DFT results

Compound & Space group & Method & Result \\
\hline
K2InVI6 & R3 & r2SCAN+U+rVV10 & absolute value of eQV_zz/h at the vanadium nucleus 0.087 MHz; frequency of the uppermost V NQR line 0.017 MHz \\
RbCoRuCl6 & C2 & r2SCAN+U+rVV10 & absolute value of eQV_zz/h at the cobalt nucleus 82.2 MHz; frequency of the uppermost Co NQR line 17.5 MHz; V$_{zz}$ at the Ru nucleus -18.7 ×10²¹ V/m²; electric field gradient asymmetry η at the ruthenium nucleus 0.44; absolute value of eQV_zz/h at the ruthenium nucleus 208 MHz; frequency of the uppermost Ru NQR line 60.3 MHz \\
CuNbO$_{3}$Cl & P$\bar{1}$, triclinic & r2SCAN+U & absolute value of eQV_zz/h at the niobium nucleus 66.7 MHz; frequency of the uppermost Nb NQR line 11.0 MHz; V$_{zz}$ at the Cl nucleus -11.5 ×10²¹ V/m²; electric field gradient asymmetry η at the chlorine nucleus 0.57; absolute value of eQV_zz/h at the chlorine nucleus 22.7 MHz; frequency of the uppermost Cl NQR line 12.0 MHz \\
C13H9BrF3N & P21/m & r2SCAN+rVV10 & absolute value of eQV_zz/h at the bromine nucleus 567 MHz; frequency of the uppermost Br NQR line 285 MHz \\